{"formula": "ferroelectric Pca2_1 Hf0.5Zr0.5O2(001) film sandwiched between Mo(110) electrodes under short-circuit conditions", "case": "8 cation planes thick, ordered alloy, bcc Mo strained to fit the film, abrupt single-domain model, polarization counted from cubic fluorite, polarized from bottom to top, with one added O atom between cation planes 4 and 5 from the bottom, one per 79 Å², neutral cell, planes counted from the interface that the polarization points away from", "xc": "r2SCAN+rVV10", "remark": "not checked against measurements", "defect-induced band shift in cation layer 7 with respect to the Fermi level [eV]": -0.01, "defect-induced band shift in cation layer 8 with respect to the Fermi level [eV]": 0.00}